Computed values

WVS4 [P-6m2], on the lattice of WMoS4 by rev-vdW-DF2 -> total magnetic moment per atom 0.13 μ_B/atom
TiHf2NbO8 [No. 3], +1.5% uniaxial strain along [010] by hybrid DFT (HSE06) -> total magnetic moment per atom 0.08 μ_B/atom